DFT results

DFT-r2SCAN gives the (001) surface of BaPt5Ge2 (space group Immm) an electron work function of 2.84 eV.

DFT-r2SCAN predicts that CuSc2Si3(113) surface (space group Fmmm) has an electron work function of 4.21 eV.

DFT-r2SCAN gives Al5Ni2Hf(116) surface (space group I4/mmm) (NM calculation) an electron work function of 4.26 eV.

DFT-r2SCAN predicts that Ga2Mn5Si(100) surface (space group I4/mmm) has an electron work function of 4.51 eV.

DFT-r2SCAN predicts that NiTh2P2(10-13) surface (space group P6_3/mmc) (NM calculation) has an electron work function of 3.33 eV.

DFT-r2SCAN predicts that Nb2TiC2(10-1) surface (space group C2/c) has an electron work function of 3.84 eV.

DFT-r2SCAN gives the (131) surface of Ta5B6 (space group Cmmm) an electron work function of 4.37 eV.

DFT-r2SCAN gives the (112) surface of MnFe2B4 (space group Immm) an electron work function of 5.02 eV.